{"compound": "perovskite SrTiO₃ with 4 Sr replaced by Ca in a supercell of 8 formula units", "system": "single SQS, (111) film under -2% biaxial strain, space group P1", "method": "r²SCAN+rVV10", "remark": "not checked against measurements", "mean in-plane stress σ∥ (tension positive) [GPa]": -6.9}